Simulation summary

formula & space group & case & theory & remark & result \\
\hline
monoclinic NbOBr$_{2}$I & C2/m & - & GGA-PBEsol & - & calculated band gap 0.79 eV \\
cubic Ti$_{4}$O & Pm$\bar{3}$m & - & HSE06 hybrid DFT & without LO-TO splitting & highest zone-center phonon 571 cm-1 \\
cubic CaZrO$_{3}$ & Pm$\bar{3}$m & with the lattice vectors of CaGeO$_{3}$ & PET-MAD-S 1.6 (machine-learned potential) & - & lowest optical phonon at the zone centre (negative if imaginary) -337.0 cm⁻¹ \\
In4Se5S & Cm & - & optB88-vdW & doubtful: it includes the strain energy of another functional's geometry & energy of mixing from In2S3 and In2Se3 in the Cm structure 5.547 meV/atom \\